Formula; Space group; Case; Theory; Remark; Result; observed
Cs₂K₂H₃Br; #47; -; DFT (PBEsol); -; "mean electronic relative permittivity 2.893; long-wavelength refractive index (mean over directions) 1.701"; -
CuNbO3; C2/m; -; r2SCAN+D3(BJ); doubtful; "mean electronic relative permittivity 5.780; long-wavelength refractive index (mean over directions) 2.404"; -
KAcTe2; R-3m; -; AK13; -; "mean electronic relative permittivity 4.445; long-wavelength refractive index (mean over directions) 2.108; birefringence (extraordinary less ordinary index) -0.264"; -
ScTaO₄; #65; -; DFT (PBEsol); -; "mean electronic relative permittivity 5.305; long-wavelength refractive index (mean over directions) 2.303"; -
K₃H₃BrCl₂I₃; #1; -; DFT (PBEsol); -; "mean electronic relative permittivity 2.668; long-wavelength refractive index (mean over directions) 1.633"; -
GaO; Immm; -; r2SCAN meta-GGA; -; "mean electronic relative permittivity 4.475; long-wavelength refractive index (mean over directions) 2.115"; -
Li₂ZnCl₄; #111; -; r2SCAN meta-GGA; -; "mean electronic relative permittivity 2.582; long-wavelength refractive index (mean over directions) 1.607; birefringence (extraordinary less ordinary index) 0.011"; -
MgGa₂GeO₆; #146; -; EV93; -; "mean electronic relative permittivity 3.784; long-wavelength refractive index (mean over directions) 1.945; birefringence (extraordinary less ordinary index) -0.023"; -
AsPO₄; #63; -; DFT (PBEsol); -; "mean electronic relative permittivity 3.745; long-wavelength refractive index (mean over directions) 1.935"; -
K₂ThAu₂Te₄; #12; -; DFT (PBEsol); doubtful; "mean electronic relative permittivity 8.700; long-wavelength refractive index (mean over directions) 2.950"; -
LaOH; #216; -; r2SCAN meta-GGA; -; "mean electronic relative permittivity 4.487; long-wavelength refractive index (mean over directions) 2.118; birefringence (extraordinary less ordinary index) 0.000"; -
KGaTe₂; #140; -; DFT (PBEsol); doubtful; "mean electronic relative permittivity 8.218; long-wavelength refractive index (mean over directions) 2.867"; -
Ga₃AlP₂As₂; #25; under 1 GPa; DFT (PBEsol); doubtful; "mean electronic relative permittivity 11.01; long-wavelength refractive index (mean over directions) 3.318"; -
CuGaSe₂; #121; -; r2SCAN+D4; -; "mean electronic relative permittivity 7.170; long-wavelength refractive index (mean over directions) 2.678"; "CuGaSe2 (I-42d): refractive index 2.74 (single crystal, at 2480 nm); CuGaSe2 (chalcopyrite, I-42d): electronic permittivity 7.3 (from refractive index squared)"
BaSr₃Ge₂Se₈; #6; -; DFT (PBEsol); doubtful; "mean electronic relative permittivity 6.556; long-wavelength refractive index (mean over directions) 2.560"; -
In₃GaTeS₃; #6; +1.5% biaxial strain parallel to (001), zero out-of-plane strain; DFT (PBEsol); doubtful; "mean electronic relative permittivity 12.34; long-wavelength refractive index (mean over directions) 3.513"; -
InAl₂N₃; #156; +2.25% biaxial strain parallel to (101̄0), zero out-of-plane strain; DFT (PBEsol); doubtful; "mean electronic relative permittivity 5.925; long-wavelength refractive index (mean over directions) 2.434"; -
GeN; Pnnm; -; r2SCAN meta-GGA; -; "mean electronic relative permittivity 6.059; long-wavelength refractive index (mean over directions) 2.462"; -
Cd2ThS4; Cmmm; -; r2SCAN meta-GGA; doubtful; "mean electronic relative permittivity 6.837; long-wavelength refractive index (mean over directions) 2.615"; -
La3YS6; P3m1; -; r2SCAN+D3(BJ); -; "mean electronic relative permittivity 6.257; long-wavelength refractive index (mean over directions) 2.501; birefringence (extraordinary less ordinary index) -0.040"; -
BiTaO₄; #88; -; HLE16; -; "mean electronic relative permittivity 5.212; long-wavelength refractive index (mean over directions) 2.283; birefringence (extraordinary less ordinary index) -0.103"; -
Cd4ZnS4Se; R3m; -; DFT (PBEsol); doubtful; "mean electronic relative permittivity 6.657; mean lattice thermal conductivity at 300 K 9.949 W/(m K); lattice thermal conductivity across the c axis at 300 K 10.60 W/(m K); lattice thermal conductivity along the c axis at 300 K 8.649 W/(m K); mean lattice thermal conductivity at 300 K with a single isotope of each element 10.32 W/(m K); long-wavelength refractive index (mean over directions) 2.580"; -
MgZn₄S₃Te₂; #44; -2% axial strain in the [100] direction; DFT (PBEsol); doubtful; "mean electronic relative permittivity 6.857; long-wavelength refractive index (mean over directions) 2.619"; -
CsLuO2; P63/mmc; on the lattice of RbLuO2; DFT-LDA; -; "mean electronic relative permittivity 4.478; long-wavelength refractive index (mean over directions) 2.116; birefringence (extraordinary less ordinary index) -0.062"; -